Simulation summary

Compound & Symmetry & Theory & Result \\
\hline
NaBaP & P-62m, hexagonal & r2SCAN+rVV10 & lowest optical vibration at Γ 70 cm⁻¹; highest vibration at Γ, with the longitudinal shift 263 cm⁻¹ \\
YTh$_{3}$ & R-3m, rhombohedral & GGA-PBEsol & lowest optical vibration at Γ 37 cm⁻¹; highest vibration at Γ, without the longitudinal shift 123 cm⁻¹; frequency of Y in step with its own copies 75 cm⁻¹ \\
NaLuTe2 & R-3m & r2SCAN+rVV10 & lowest optical vibration at Γ 97 cm⁻¹; highest vibration at Γ, with the longitudinal shift 194 cm⁻¹ \\
KAg2P & Fddd & r2SCAN+rVV10 & lowest optical vibration at Γ 36 cm⁻¹; highest vibration at Γ, with the longitudinal shift 436 cm⁻¹ \\
CsPbClF$_{2}$ & I4mm, tetragonal & r2SCAN+rVV10 & lowest optical vibration at Γ 48 cm⁻¹; highest vibration at Γ, with the longitudinal shift 350 cm⁻¹; mean frequency of the polar vibrations 76 cm⁻¹ \\
NaLi$_{3}$I$_{4}$ & Pca2$_{1}$, orthorhombic & r2SCAN+rVV10 & lowest optical vibration at Γ 14 cm⁻¹; highest vibration at Γ, with the longitudinal shift 328 cm⁻¹ \\
ZrNF & R-3m, rhombohedral & r2SCAN+D4 & lowest optical vibration at Γ 158 cm⁻¹; highest vibration at Γ, with the longitudinal shift 787 cm⁻¹; least principal static permittivity 5.75 \\
AcOI & P4/nmm, tetragonal & r2SCAN+D4 & lowest optical vibration at Γ 68 cm⁻¹; highest vibration at Γ, with the longitudinal shift 499 cm⁻¹; least principal static permittivity 7.41 \\
SnGeTeI$_{2}$ & P3m1, trigonal & r2SCAN+rVV10 & lowest optical vibration at Γ 19 cm⁻¹; highest vibration at Γ, with the longitudinal shift 166 cm⁻¹; mean frequency of the polar vibrations 19 cm⁻¹ \\
KAlF$_{4}$ & P4/mbm, tetragonal & r2SCAN+rVV10 & lowest optical vibration at Γ -46 cm⁻¹; highest vibration at Γ, with the longitudinal shift 774 cm⁻¹ \\
Ta$_{3}$Ga & Pm-3n, cubic & r²SCAN & lowest optical vibration at Γ -37 cm⁻¹; highest vibration at Γ, without the longitudinal shift 231 cm⁻¹ \\
NaBO$_{2}$ & Cmc2$_{1}$, orthorhombic & r2SCAN+rVV10 & lowest optical vibration at Γ 20 cm⁻¹; highest vibration at Γ, with the longitudinal shift 1565 cm⁻¹ \\
SbBO3 & Pc & r2SCAN+rVV10 & lowest optical vibration at Γ 48 cm⁻¹; highest vibration at Γ, with the longitudinal shift 1413 cm⁻¹ \\
Li$_{2}$(NH$_{3}$)CN$_{2}$ & P1, triclinic & r2SCAN+rVV10 & lowest optical vibration at Γ 100 cm⁻¹; highest vibration at Γ, with the longitudinal shift 3569 cm⁻¹ \\
TlTaBr$_{6}$Cl$_{2}$ & P-1, triclinic & r2SCAN+rVV10 & lowest optical vibration at Γ -5 cm⁻¹; highest vibration at Γ, with the longitudinal shift 361 cm⁻¹ \\
Zn$_{3}$PI$_{3}$ & Pm, monoclinic & r2SCAN+rVV10 & lowest optical vibration at Γ 39 cm⁻¹; highest vibration at Γ, with the longitudinal shift 399 cm⁻¹; mean frequency of the polar vibrations 88 cm⁻¹ \\
NaInI$_{4}$ & Pmn2$_{1}$, orthorhombic & r2SCAN+rVV10 & lowest optical vibration at Γ 16 cm⁻¹; highest vibration at Γ, with the longitudinal shift 203 cm⁻¹ \\
SrMg$_{2}$As$_{2}$ & P-3m1, trigonal & r2SCAN+rVV10 & lowest optical vibration at Γ 111 cm⁻¹; highest vibration at Γ, with the longitudinal shift 304 cm⁻¹ \\
K$_{2}$AgP & Cmcm, orthorhombic & r2SCAN+rVV10 & lowest optical vibration at Γ 72 cm⁻¹; highest vibration at Γ, with the longitudinal shift 328 cm⁻¹ \\
LiPb2Br5 & I4/mcm & r2SCAN+rVV10 & lowest optical vibration at Γ -12 cm⁻¹; highest vibration at Γ, with the longitudinal shift 412 cm⁻¹ \\
BiPSe$_{2}$S$_{2}$ & P-1, triclinic & r2SCAN+D4 & lowest optical vibration at Γ 39 cm⁻¹; highest vibration at Γ, with the longitudinal shift 570 cm⁻¹ \\
NaAlSiO$_{4}$ & Pna2$_{1}$, orthorhombic & r2SCAN+rVV10 & lowest optical vibration at Γ 92 cm⁻¹; highest vibration at Γ, with the longitudinal shift 1118 cm⁻¹ \\
I2O5 & Pbcn & r2SCAN+D4 & lowest optical vibration at Γ 33 cm⁻¹; highest vibration at Γ, with the longitudinal shift 883 cm⁻¹; least principal static permittivity 7.96 \\
BaHSeI & P6$_{3}$mc, hexagonal & r2SCAN+rVV10 & lowest optical vibration at Γ 33 cm⁻¹; highest vibration at Γ, with the longitudinal shift 2419 cm⁻¹; mean frequency of the polar vibrations 80 cm⁻¹ \\